- rock salt strontium monoxide (Fm-3m), +2% (110) biaxial strain: HSE06+BSE ground-state direct-exciton binding energy 0.436 eV, lowest optically allowed excitonic transition energy 4.412 eV, refractive index at 589 nm including excitonic effects 2.073; vs experiment: unstrained SrO (Fm-3m): refractive index 1.867 (at 600 nm)
- tetragonal hafnium germanate (HfGeO4) (I-4m2): G0W0+BSE ground-state direct-exciton binding energy 0.652 eV, lowest optically allowed excitonic transition energy 4.751 eV, refractive index at 589 nm including excitonic effects 1.989
- KCN5O2 (Cc): HSE06+BSE ground-state direct-exciton binding energy 3.777 eV, lowest optically allowed excitonic transition energy 2.794 eV
- TlIF6 (R-3m), on the lattice of CsIF6: HSE06+BSE ground-state direct-exciton binding energy 1.843 eV, lowest optically allowed excitonic transition energy 3.038 eV, energy at which optical absorption first reaches 10 per micrometre 2.929 eV, reflectance R at λ = 589 nm 8.674 %, refractive index n (λ = 589 nm) 1.835
- monoclinic In2TaNbO8 (P2): HSE06+BSE ground-state direct-exciton binding energy 0.644 eV, lowest optically allowed excitonic transition energy 4.572 eV, reflectance R at λ = 589 nm 15.43 %, refractive index n (λ = 589 nm) 2.294
- hexagonal CmCl3 (P63/m): HSE06+BSE (remark: doubtful) ground-state direct-exciton binding energy 1.021 eV, lowest optically allowed excitonic transition energy 4.882 eV, refractive index at 589 nm including excitonic effects 2.015
- Ge2H4O2SSe (Pc): HSE06+BSE ground-state direct-exciton binding energy 0.606 eV, refractive index at 589 nm including excitonic effects 2.330
- monoclinic PO2 (P21/c): HSE06+BSE ground-state direct-exciton binding energy 1.431 eV, lowest optically allowed excitonic transition energy 4.867 eV, refractive index at 589 nm including excitonic effects 1.859
- hexagonal xenon (Xe) (P63/mmc): HSE06+BSE ground-state direct-exciton binding energy 1.522 eV, lowest optically allowed excitonic transition energy 5.861 eV, refractive index at 589 nm including excitonic effects 1.587; vs experiment: Xe (solid, Fm-3m): exciton binding energy 1 eV (Frenkel exciton, gap minus lowest exciton energy), refractive index 1.443 (at 546.1 nm, solid at the triple point)
- orthorhombic thiocarbamide (CH4N2S) (Pmc21): G0W0+BSE ground-state direct-exciton binding energy 1.660 eV, lowest optically allowed excitonic transition energy 5.402 eV, refractive index at 589 nm including excitonic effects 1.757
- Rb3SbF6 (R3), +1% biaxial strain in the (0001) plane: HSE06+BSE ground-state direct-exciton binding energy 1.912 eV, lowest optically allowed excitonic transition energy 3.829 eV, refractive index at 589 nm including excitonic effects 1.645
- monoclinic sulfur(IV) oxide (SO2) (P21), at p = 1.5 GPa: HSE06+BSE ground-state direct-exciton binding energy 3.159 eV, lowest optically allowed excitonic transition energy 1.604 eV
- orthorhombic elemental nitrogen (N) (C2221): HSE06+BSE ground-state direct-exciton binding energy 6.398 eV, lowest optically allowed excitonic transition energy 7.727 eV, energy at which optical absorption first reaches 10 per micrometre 7.624 eV, reflectance R at λ = 589 nm 2.767 %, refractive index n (λ = 589 nm) 1.399; vs experiment: N2 (solid): refractive index 1.22 (at 488 nm, 60 K)
- C2H8FN4O4P (Cc): HSE06+BSE ground-state direct-exciton binding energy 3.004 eV, lowest optically allowed excitonic transition energy 4.808 eV, refractive index at 589 nm including excitonic effects 1.696
- C4H3N3 (Pc): HSE06+BSE ground-state direct-exciton binding energy 2.308 eV, lowest optically allowed excitonic transition energy 3.778 eV, refractive index at 589 nm including excitonic effects 1.861
- Ar (Fm-3m), at 4 GPa: G0W0+BSE ground-state direct-exciton binding energy 1.555 eV, lowest optically allowed excitonic transition energy 12.24 eV, refractive index at 589 nm including excitonic effects 1.465; vs experiment: Ar (solid, Fm-3m) at ambient pressure: exciton binding energy 2.1 eV (Frenkel exciton, gap minus lowest exciton energy), refractive index 1.29 (20 K)